| compound | system | theory | remark | result |
|---|---|---|---|---|
| Si27C18O45H54 model of porous organosilicate glass (SiCOH) with two methyls for every three silicon atoms | reaction Si-CH3 + HCl → Si-Cl + CH4 of one molecule with one Si-CH3 bond, at one 1.84 Å bond picked for a low transition state, with the attacked Si bonded to O at 1.61, O at 1.63, O at 1.63 and C at 1.84 Å, and the leaving C to 3 H and 1 Si at angles of 111°, 111° and 112° to the bond, before the molecule comes | r2SCAN+rVV10 | the glass is a bond-switching model | Bader atomic charge Q of the attacked silicon centre 3.16 e; partial charge (Bader) on the leaving C -0.78 e |
| CH2-bridged OSG (SiCOH) with CH2 at 25% of the bridging sites (modeled as Si32C16O48H32) | reaction Si-O + HCl → Si-Cl + H-O of one molecule with one Si-O bond, in the transition state, for a 1.62 Å bond chosen as representative, where the Si under attack is bound to 3 O and 1 C and the departing O to 2 Si at 142° to the bond | r2SCAN+rVV10 | the glass is a bond-switching model; the highest of 2 saddles; the attacked bond doesn't fully break; a higher saddle may lie on the way | Bader atomic charge Q of the attacked silicon centre 3.09 e; partial charge (Bader) on the leaving O -1.56 e; Bader charge on the Cl atom of the molecule -0.75 e; QTAIM charge of the transferred H atom 0.68 e |
| non-crystalline SiCN hydrogenated to 39 at.% H (cell formula Si36N22C28H54) | reaction Si-C + NH3 → Si-NH2 + H-C of one molecule with one Si-C bond, after reaction at a single typical site (originally: bond length 1.9 Å, attacked Si with 1 N and 3 C neighbors, departing C with 1 H and 3 Si at 104°, 110° and 121° to the bond) | r2SCAN+rVV10 | the glass is a bond-switching model | Bader atomic charge Q of the attacked silicon centre 2.86 e; partial charge (Bader) on the leaving C -1.32 e; Bader charge on the N atom of the molecule -1.59 e; QTAIM charge of the transferred H atom -0.10 e |
| amorphous organosilicate dielectric (SiCOH) containing one -CH3 group per silicon atom (simulated as Si22C22O33H66) | reaction Si-O + NH3 → Si-NH2 + H-O of one molecule with one Si-O bond, at one 1.65 Å bond picked for a low transition state and for a low product, with the attacked Si bonded to 3 O and 1 C, and the leaving O to 2 Si at an angle of 128° to the bond, with the molecule beside it, before it reacts | r2SCAN+rVV10 | the glass is a bond-switching model | Bader atomic charge Q of the attacked silicon centre 3.14 e; partial charge (Bader) on the leaving O -1.64 e; Bader charge on the N atom of the molecule -1.18 e; QTAIM charge of the transferred H atom 0.38 e |
| amorphous SiN:H network in which H makes up 20% of the atoms (Si44N62H26 cell) | reaction Si-H + NH3 → Si-NH2 + H2 of one molecule with one Si-H bond, at one 1.48 Å bond picked for a low transition state, with the attacked Si bonded to H at 1.48, N at 1.78, N at 1.81 and N at 1.82 Å, and the leaving H to 1 Si, in the product | r2SCAN+rVV10 | the glass is a bond-switching model | Bader atomic charge Q of the attacked silicon centre 3.07 e; Bader charge on the N atom of the molecule -1.61 e |
| densified a-SiO2 | reaction Si-O + HF → Si-F + H-O of one molecule with one Si-O bond, at one 1.64 Å bond picked for a low product, with the attacked Si bonded to 4 O, and the leaving O to 2 Si at an angle of 123° to the bond, with the molecule beside it, before it reacts | r2SCAN+rVV10 | the glass is a bond-switching model | Bader atomic charge Q of the attacked silicon centre 3.26 e; partial charge (Bader) on the leaving O -1.63 e; Bader charge on the F atom of the molecule -0.79 e; QTAIM charge of the transferred H atom 0.76 e |
| amorphous Si36F8O68 representing fluorosilicate glass (SiOF) with 7 at.% F | reaction Si-O + HCl → Si-Cl + H-O of one molecule with one Si-O bond, pre-reactive complex, one typical scissile bond (1.6 Å), attack at Si bearing 3 O and 1 F, leaving-group O attached to 2 Si, angle at O of 136° | r2SCAN+rVV10 | the glass is a bond-switching model | Bader atomic charge Q of the attacked silicon centre 3.27 e; partial charge (Bader) on the leaving O -1.63 e; Bader charge on the Cl atom of the molecule -0.37 e; QTAIM charge of the transferred H atom 0.35 e |
| amorphous SiC:H with a hydrogen content of 42 at.% (simulation cell Si40C44H60) | reaction Si-H + NH3 → Si-NH2 + H2 of one molecule with one Si-H bond, at one 1.49 Å bond picked as typical, with the attacked Si bonded to 1 H, 2 C and 1 Si, and the leaving H to 1 Si, with the molecule beside it, before it reacts | r2SCAN+rVV10 | the glass is a bond-switching model | Bader atomic charge Q of the attacked silicon centre 1.70 e; partial charge (Bader) on the leaving H -0.66 e; Bader charge on the N atom of the molecule -1.17 e; QTAIM charge of the transferred H atom 0.40 e |
| phosphosilicate glass with one P to eight Si (modelled as Si32P4O74) | reaction Si-O + HCl → Si-Cl + H-O of one molecule with one Si-O bond, at one 1.61 Å bond picked as typical, with the attacked Si bonded to 4 O, and the leaving O to 2 Si at an angle of 158° to the bond, at the transition state | r2SCAN+rVV10 | the glass is a bond-switching model | Bader atomic charge Q of the attacked silicon centre 3.22 e; partial charge (Bader) on the leaving O -1.51 e; Bader charge on the Cl atom of the molecule -0.70 e; QTAIM charge of the transferred H atom 0.62 e |
| Si4O5N2 in the amorphous state | reaction Si-N + HF → Si-F + H-N of one molecule with one Si-N bond, at one 1.84 Å bond picked for a low product, with the attacked Si bonded to 3 O and 1 N, and the leaving N to 3 Si at angles of 110° and 142° to the bond, in the product | r2SCAN+rVV10 | a learned potential made the glass | Bader atomic charge Q of the attacked silicon centre 3.27 e; partial charge (Bader) on the leaving N -2.00 e; Bader charge on the F atom of the molecule -0.86 e; QTAIM charge of the transferred H atom 0.47 e |
| hydrogenated amorphous silicon carbonitride (SiCN:H) with 21% H (modelled as Si46N32C26H28) | reaction Si-H + H2O → Si-OH + H2 of one molecule with one Si-H bond, at one 1.48 Å bond picked as typical, with the attacked Si bonded to 1 H, 1 N and 2 C, and the leaving H to 1 Si, in the product | r2SCAN+rVV10 | the glass is a bond-switching model | Bader atomic charge Q of the attacked silicon centre 2.95 e; Bader charge on the O atom of the molecule -1.50 e |
| Si30C10O55H30 model of organosilicate glass (SiCOH) with a methyl-to-silicon ratio of 1:3 | reaction Si-O + HF → Si-F + H-O of one molecule with one Si-O bond, one typical site, d(Si–O) = 1.62 Å, ∠Si–O–Si = 132°, attacked Si coordination 4 O, leaving O coordination 2 Si, molecule not yet present | r2SCAN+rVV10 | the glass is a bond-switching model | Bader atomic charge Q of the attacked silicon centre 3.27 e; partial charge (Bader) on the leaving O -1.63 e |
| Si40O40N18C10H14 model of amorphous SiOCN with 11 at.% hydrogen | reaction Si-O + H2O → Si-OH + H-O of one molecule with one Si-O bond, at one 1.67 Å bond picked for a low product, with the attacked Si bonded to 3 O and 1 C, and the leaving O to 2 Si at an angle of 172° to the bond, before the molecule comes | r2SCAN+rVV10 | the glass is a bond-switching model | Bader atomic charge Q of the attacked silicon centre 3.09 e; partial charge (Bader) on the leaving O -1.64 e |
| non-crystalline SiO2 with 1 mol of OH per 6 mol of Si (simulation cell Si36O75H6) | reaction Si-OH + HCl → Si-Cl + H2O of one molecule with one Si-OH bond, at one 1.62 Å bond picked as typical, with the attacked Si bonded to 4 O, and the leaving O to 1 H and 1 Si at an angle of 115° to the bond, at the transition state | r2SCAN+rVV10 | the glass is a bond-switching model; leaves out any barrier to the bond's final parting | Bader atomic charge Q of the attacked silicon centre 3.23 e; partial charge (Bader) on the leaving O -1.43 e; Bader charge on the Cl atom of the molecule -0.72 e; QTAIM charge of the transferred H atom 0.67 e |